DFT results

When an O atom (bonded to 1 In, 1 Ga and 1 Zn; 3.54 Å from the defect) at interstitial H (charge +1; as a hydroxyl; nearest metals Ga at 2.5 Å, Zn at 2.5 Å, Zn at 2.7 Å, Ga at 2.8 Å and Ga at 3.0 Å) in InGaZnO$_{4}$ in the amorphous phase is calculated with r2SCAN (remark: such values missed their lab check; a learned potential made the glass; includes a lasting rearrangement of the glass), the C_Q (e²qQ/h) of ¹⁷O is 5.60 MHz and the quadrupole asymmetry parameter η is 0.88.